Simulation summary

InGaAl6N8 [Pm]; r2SCAN; average electron effective mass 0.29 m₀
AlAs2B3N2 [Cm]; r2SCAN; average electron effective mass 0.52 m₀
cubic SrSnO3 [Pm-3m], at 16 GPa; PBEsol; average electron effective mass 0.25 m₀
perovskite potassium tantalate, -3% biaxial strain in the (001) plane; r2SCAN; average electron effective mass 0.40 m₀ [experimental value: unstrained KTaO3 (perovskite, Pm-3m): electron mass = 0.69 m_e]
Cl8Li6Mg [Fm-3m]; LDA; average electron effective mass 0.41 m₀
Al3As2P [Imm2]; revPBE (remark: doubtful); average electron effective mass 0.32 m₀
MoS2Se2W [P3m1], +1% biaxial strain in the (0001) plane, other dimensions held; GFN1-xTB (tight binding); average electron effective mass 0.91 m₀
Li3NO4 [Pnma]; PBE (remark: doubtful); average electron effective mass 1.83 m₀
S4Se2Zr3 [P-1], +0.5% biaxial strain in the (001) plane; PBE+D3(BJ) (remark: doubtful); average electron effective mass 0.52 m₀
Ge4S2SeTe [Pm], +2% biaxial strain in the (001) plane; GLLB-SC; average electron effective mass 0.27 m₀
Bi5SbTe9, sheet, +1% biaxial strain in its plane; PBEsol; average electron effective mass 0.09 m₀
AlCu2GaTe4 [I-4], +2.4% uniaxial strain along [100], other dimensions held; PBE; average electron effective mass 0.06 m₀
AlB3In2N6 [P31m]; r2SCAN; average electron effective mass 0.31 m₀
AlB2N2P [P3m1]; PBE; average electron effective mass 0.41 m₀
B1 cesium iodide; PBE+D3(BJ); average electron effective mass 0.35 m₀ [experimental value: CsI (CsCl type, Pm-3m): electron mass = 0.42 m_e (band mass, not polaron mass)]
β-silicon nitride [P63/m], -3% uniaxial strain along [1-100], other dimensions held; r2SCAN; average electron effective mass 0.49 m₀ [experimental value: Si3N4 (amorphous): electron mass = 0.5 m_e (film, approximate value)]
GeSb4SnTe8, isolated sheet, -1% uniaxial strain along a shortest lattice vector; PBE; average electron effective mass 0.11 m₀
ordered Ge0.1Si0.9 [Cm], +2% uniaxial strain along [010]; PBEsol (remark: doubtful: the gap is so narrow that the bands may be inverted); average electron effective mass 0.28 m₀
Li2NbS6Ta [R3]; TPSS; average electron effective mass 0.55 m₀
GeHfN8Si2Sn2 [Pm], +1.6% biaxial strain in the (001) plane; PBEsol; average electron effective mass 0.31 m₀
lanthanum aluminate (LaAlO3) [Imma]; r²SCAN+D4; average electron effective mass 0.61 m₀
CdZnTe2 [Pmm2], +0.5% biaxial strain in the (001) plane; PBEsol; average electron effective mass 0.06 m₀
Cu2KSe4V [Ama2], -3% biaxial strain in the (100) plane, other dimensions held; PBEsol (remark: doubtful); average electron effective mass 2.39 m₀
Ba2SrTi3O9 [Amm2], -0.8% biaxial strain in the (001) plane; PBEsol; average electron effective mass 0.61 m₀
Mg2O3Zn [C2/m], -1% biaxial strain in the (001) plane; PBEsol; average electron effective mass 0.30 m₀
O6Se2TiZr3 [Pm], at 6 GPa; LDA; average electron effective mass 2.31 m₀
ordered CuI0.25Cl0.75 [P-43m], -3% biaxial strain in the (111) plane; PBEsol; average electron effective mass 0.20 m₀
MgCr2O4 [I41/amd], +3% biaxial strain in the (001) plane, other dimensions held; PBEsol; average electron effective mass 0.88 m₀
AlGaInN3 [Cm], -1.2% biaxial strain in the (010) plane; revPBE; average electron effective mass 0.17 m₀
hexagonal potassium antimonide; r2SCAN; average electron effective mass 0.17 m₀
MoSe5Te3W3 [Pm]; PBE (remark: doubtful); average electron effective mass 0.76 m₀
ordered SnS1.25Se0.75 [R3m], +1.6% biaxial strain in the (0001) plane; LDA; average electron effective mass 0.34 m₀